With RPBE//rev-vdW-DF2, we obtain for the elementary step NH3* + Cl* → NH2* + HCl* on Al/Ir-terminated IrAl(110) (remark: a lower minimum lies just before the saddle) an activation energy E_a (reference: reactants adsorbed separately) of 1.45 eV.
With LC-ωPBE, we obtain for a near-interface N dangling bond with two Si back bonds for Si3N4 on polar-oriented Al0.25Ga0.75N (1.8 Å into the amorphous Si3N4 from interface 2, the N face, (000-1), of Al0.25Ga0.75N against Si3N4, total charge 0, reaction: among the atoms of N• + H2, a step that breaks N-H and N-H and forms N-Si, N-H and Si-H) (remark: one path at one site in one model; the dangling bond's spin starts on another atom; the products have a lower arrangement; not checked against measurements) an E_FS − E(DB⁰) − E(H2, gas) of -0.17 eV.
Calculations on an O atom (bonded to 1 In and 3 Zn; 3.67 Å from the defect) at an O vacancy (charge +2; the missing O was bonded to 3 In; nearest metals In at 2.3 Å, In at 2.6 Å, In at 2.6 Å, Zn at 2.9 Å and In at 2.9 Å) in non-crystalline In–Ga–Zn oxide with [In]:[Ga]:[Zn] = 5:1:3 with HSE06 on r2SCAN geometries (remark: such values missed their lab check; a learned potential made the glass) yield a nuclear quadrupole coupling constant C_Q of ¹⁷O of 3.17 MHz.
With DFT (PBEsol), we obtain for B1-phase Al0.67Sc0.33N with La occupying 8.33% of cation sites (relaxed lattice parameters and positions (zero stress), one Al28Sc16La4N48 SQS, no configurational averaging) (remark: the same calculation in HSE06 missed its lab check) a calculated band gap (counting any defect levels) of 0.98 eV.
With B2GP-PLYP-D3(BJ)//ωB97X-D3(BJ), we obtain for the gas-phase dissociative electron attachment e⁻ + Ni(CO)(PMe3) → Ni(CO)⁻ + PMe3 (remark: not checked against measurements) a thermodynamic energy threshold E_thr at 0 K of 1.50 eV.
Calculations on the aqueous cleavage of the Si-Ge bond of SiH2F-GeH3 (a cluster model of SiGe) by water (3 further explicit waters, in pure water, associative path) with DLPNO-CCSD(T)/CBS//B3LYP-D4 plus ωB97M-V/SMD solvation (remark: this method missed its lab check) yield a Gibbs free energy of the reactant complex relative to the separated reactants at 25 °C of 25.5 kJ/mol, a Gibbs free energy of the first intermediate (adduct) relative to the separated reactants at 25 °C of 83.9 kJ/mol, a Gibbs free energy change ΔG on going from the separated reactants to the second TS (Si–Ge scission) at 25 °C of 79.2 kJ/mol, a Gibbs free energy change at 25 °C from the separated reactants to the second intermediate, with the bond broken and a new group bonded to the central atom of 64.7 kJ/mol, a Gibbs energy ΔG of transition state 3 (involving 2 hydrogen transfers) at 25 °C referenced to the reactants at infinite separation of 66.7 kJ/mol and a ΔG_PC relative to isolated reactants (T = 25 °C) of -73.8 kJ/mol.
Calculations on a Cl_C center in rock-salt CTa with RPBE (remark: not checked against measurements) yield a relaxation volume of 12.7 Å3, a slope of the defect formation energy versus biaxial strain in the (001) plane (tensile positive) of -403 meV/% and a dE_f/dε (uniaxial stress ∥ [100], tensile ε > 0) of -171 meV/%.
With harmonic transition-state theory on rev-vdW-DF2, we obtain for the reaction Ta(CH3O)5* → Ta(CH3O)4* + CH3O* on Al-terminated Al3Ta(110) (remark: this method missed its lab check on barriers; no saddle, as the path falls straight to the products) a log10 of the forward rate constant in s⁻¹ at 200 °C of 7.0, a log10 of the forward rate constant in s⁻¹ at 300 °C of 7.7, a log10 of the forward rate constant in s⁻¹ at 400 °C of 8.2, a log10 of the site-normalized backward rate constant in s⁻¹ at unit coverages, 300 °C of 6.6 and a log10 of the reaction probability per incident gas molecule at 300 °C of 0.0.